Calculated properties

anisotropic Eliashberg theory in r2SCAN predicts that ZnZr3N (Cmcm, No. 63) has a T_c (anisotropic Eliashberg, r2SCAN, any SOC correction included) of 1.8 K.

HSE06 hybrid DFT gives Al2GaN3 (Cm, No. 8) a HSE06 lattice thermal conductivity in the a direction at 300 K from the phonon BTE of 110.42 W/m-K, a κ_L along b at 300 K (BTE, HSE06) of 155.17 W/m-K, a c-axis lattice thermal conductivity at 300 K from the Boltzmann transport equation with HSE06 of 116.36 W/m-K, a phonon mean-free-path at a normalised accumulated thermal conductivity of 0.5 at 300 K (Peierls–Boltzmann equation, HSE06) of 619.2 nm, a directionally averaged lattice thermal conductivity κ_L of the isotopically pure crystal at 300 K from the HSE06 phonon BTE of 134.71 W/m-K and a proportion of heat-carrying phonon scattering due to 4-phonon interactions at 300 K (Peierls-Boltzmann equation, HSE06 hybrid functional) of 1.9 %.

Boltzmann equation in the hybrid HSE06 predicts that Cu2MgP2O8 (P-1, No. 2) (temperature: 300) has an avg. phonon linewidth/frequency (300 K, BTE, HSE06) of 3.75 % and a wave-like tunneling fraction of κ_L at 300 K from the Boltzmann transport equation with HSE06 of 20.54 %.

HSE06+D3 gives V2O5H2 (C2/m, No. 12) (temperature: 300) (remark: without scattering by spins) a largest principal value of the lattice thermal conductivity tensor at 300 K (HSE06, phonon BTE) of 12.73 W/m-K, a directionally averaged lattice thermal conductivity κ_L of the isotopically pure crystal at 300 K from the HSE06 phonon BTE of 8.45 W/m-K, a HSE06 lattice thermal conductivity in the a direction at 300 K from the phonon BTE of 7.53 W/m-K, a κ_L along b at 300 K (BTE, HSE06) of 12.73 W/m-K and a c-axis lattice thermal conductivity at 300 K from the Boltzmann transport equation with HSE06 of 5.27 W/m-K.

r2SCAN meta-GGA gives the (001) facet of Ga4Mg7Sr3 (C2/m, No. 12) a surface energy of 0.73 J/m².

r2SCAN meta-GGA gives SnLiP (P6_3mc, No. 186) a density ρ of 3.53 g cm⁻³, an energy above the lowest-energy combination of other phases of 100 meV/atom and a cohesive energy (E_coh) of 3.06 eV atom⁻¹.

r2SCAN+U gives V2TiO6 (Cm, No. 8) a modulus of rigidity (G) of 79 GPa and a tensile modulus of 202 GPa.

r2SCAN meta-GGA predicts that CuAu-ordered InCuS2 (P-4m2, No. 115) has a calculated smallest direct band-gap energy E_g,dir of 0.32 eV. In experiments on InCuS2 (tetragonal, I-42d), the band gap is 1.5 eV (direct).

r2SCAN meta-GGA predicts that Fe6VTi (P4/mmm, No. 123) has a modulus of rigidity (G) of 75 GPa and a tensile modulus of 193 GPa.

HSE06+D3 gives Bi2OTe2 (P4/nmm) an enthalpy of formation of -0.47 eV atom⁻¹.

the Boltzmann equation for a metal (on r2SCAN's electron-phonon coupling, with PBEsol's spin-orbit correction) gives VHfSi (P4/nmm, No. 129) an electronic mean free path ℓ at T = 300 K from r²SCAN, with any spin–orbit coupling correction included of 11.5 nm, a ρ_ph(300 K) from r2SCAN with any SOC correction of 15.48 μΩ cm, a ρ(300 K) for 8 nm × 8 nm wire (r2SCAN, SOC-corrected where applicable) of 31.3 μΩ cm, a τ_Drude (300 K, r2SCAN, SOC-corrected where applicable) of 22.7 fs, a ρ_max/ρ_min over crystal directions of 2.33 and an intrinsic (phonon-limited) resistivity along the easy transport direction at 300 K of 12.53 μΩ cm.

revTPSS predicts that PbTi3O (Cmcm, No. 63) has a volume of 15.2 Å³/atom.